Calculated properties

- CoS [P4/nmm]: r²SCAN calculated band gap Eg 0.00 eV
- Pb2CaS3 [P-3m1]: GLLB-SC calculated band gap Eg 2.22 eV
- FeCoNi4 [Pmm2]: optB88-vdW calculated band gap Eg 0.00 eV
- Cs2TlVSe4 [I-42m], -0.75% [110] uniaxial strain: HSE06 calculated band gap Eg 2.58 eV